## monoclinic ordered Cs₀.₅K₁.₅AgAs [Pm]
HSE06 results
remark: doubtful
hole effective mass (harmonic mean over directions): 2.823 m0

## LiGaS2 [I-42d]
r2SCAN+rVV10 results
hole effective mass (harmonic mean over directions): 0.611 m0

## rhombohedral HfSeH₂ [R-3m]
rVV10 results
hole effective mass (harmonic mean over directions): 0.547 m0
Voigt–Reuss–Hill shear modulus: 31.11 GPa
Hill-averaged Young's modulus: 78.85 GPa
stiffness matrix element C11: 181.1 GPa
stiffness matrix element C12: 55.51 GPa

## monoclinic Li₂LaInTe₄ [P2/m]
r2SCAN results
hole effective mass (harmonic mean over directions): 0.503 m0

## Ca2ZnNAs [P21/m]
PBEsol+D3(BJ) results
hole effective mass (harmonic mean over directions): 0.193 m0

## monoclinic Mg₄TaPN₆ [Cm]
rVV10 results
hole effective mass (harmonic mean over directions): 1.662 m0

## monoclinic Ag₂NaInI₄ [P2/m]
MVS results
remark: doubtful
hole effective mass (harmonic mean over directions): 0.484 m0

## monoclinic FrAgCu₂Te₂ [C2/m]
r2SCAN+D3(BJ)-ATM results
hole effective mass (harmonic mean over directions): 0.484 m0
highest phonon frequency at q = 0 for the cell used in the calculation: 285.4 cm-1

## monoclinic Ba₃In₂As₃P [C2]
r2SCAN results
hole effective mass (harmonic mean over directions): 0.356 m0
highest phonon frequency at q = 0 for the cell used in the calculation: 295.2 cm-1
Ba₃In₂P₄–Ba₃In₂As₄ mixing energy (C2/c endmembers as reference): -6.714 meV atom⁻¹

## Mg2Hg2STe3 [Pmm2]
r2SCAN-L results
hole effective mass (harmonic mean over directions): 0.261 m0

## InSeF [C2/m]
r2SCAN+D3(BJ) results
hole effective mass (harmonic mean over directions): 0.697 m0

## NaBrCl2 [P63/mmc]
LDA results
hole effective mass (harmonic mean over directions): 1.936 m0

## hexagonal RbBaSb [P6₃/mmc]
r2SCAN results
remark: doubtful: the gap is so narrow that the bands may be inverted
hole effective mass (harmonic mean over directions): 0.201 m0

## monoclinic ordered ZnS₀.₂₅Se₀.₂₅Te₀.₅ [Cm]
LDA results
hole effective mass (harmonic mean over directions): 0.181 m0

## rhombohedral BeCd₃ZnTe₅ [R3m]
PBEsol results
hole effective mass (harmonic mean over directions): 0.208 m0
Voigt–Reuss–Hill shear modulus: 17.48 GPa
Hill-averaged Young's modulus: 46.42 GPa
stiffness matrix element C11: 67.82 GPa
stiffness matrix element C12: 31.14 GPa

## NaLiZnSe2 [P3m1]
r2SCAN results
hole effective mass (harmonic mean over directions): 0.576 m0